Computed values

formula; case; functional; remark; result
gaseous RuO2H2⁺; doublet, rearranged, cation of: dihydridodioxoruthenium; ωB97X-D3(BJ); -; "Hirshfeld charge on the Ru atom 1.04 e; Hirshfeld charge on each O atom -0.13 e; least positive Hirshfeld charge on one H atom 0.11 e; most positive Hirshfeld charge on one H atom 0.12 e; Hirshfeld spin population on the Ru atom 0.77; Hirshfeld spin population on each O atom 0.10"
zinc-blende SiGe; Mn_Si, ordered-alloy cell, N↑ − N↓ equivalent to 2 μB with defect charge +1 and 3 μB with defect charge 0; HISS; "may be a broken-symmetry spin state; such values missed their lab check"; "relaxation energy (charge +1, from the geometry of charge 0) 0.11 eV; Huang Rhys factor (charge +1, from the geometry of charge 0) 6.1; effective phonon energy (charge +1, along the +1/0 configuration coordinate) 18 meV; relaxation energy (charge 0, from the geometry of charge +1) 0.12 eV; Huang Rhys factor (charge 0, from the geometry of charge +1) 6.1; effective phonon energy (charge 0, along the +1/0 configuration coordinate) 19 meV"
a-InGaZnO4 obtained at a quenching rate of 3 K ps⁻¹; O atom (bonded to 2 In, 1 Ga and 1 Zn at 1.85 to 2.22 Å), defect-free, melt-quenched sample 4; HSE06 on r2SCAN geometries; "such values missed their lab check; a learned potential made the glass"; quadrupole coupling C_Q of ¹⁷O -2.63 MHz
aminated monoclinic HfO2(001) with bridging NH2 at 3.8 per nm² and bridging OH at 3.8 per nm²; etch step *Hf + *OH + HF(g) → *Hf-F + H2O(g) (HF turning OH into H2O), 1.06 nm² supercell; ωB97M-V//r2SCAN+rVV10; "not checked against measurements; other bonds change too; the surface is metastable, as it has a lower form"; "reverse barrier (from the adsorbed products) 0.42 eV; overall barrier (largest rise from any state to a later one, desorption included) 0.37 eV"